Calculated properties

According to SevenNet-l3i5 (machine-learned potential), tetragonal Pu2SOH2 (P-4m2) has an energy of formation of -1.52 eV per atom.

At the AK13 level, Rb2PbS2 (Ibam) shows a calculated smallest direct gap of 2.753 eV.